DFT results

formula & space group & functional & remark & ω$_{max}$(Γ) [1/cm] \\
\hline
K$_{2}$BrI & P4/mmm, #123 & BLYP & without LO-TO splitting & 117 \\
Hg$_{6}$S$_{5}$Se & P3m1, #156 & MACE-MPA-0 (machine-learned potential) & without LO-TO splitting & 258 \\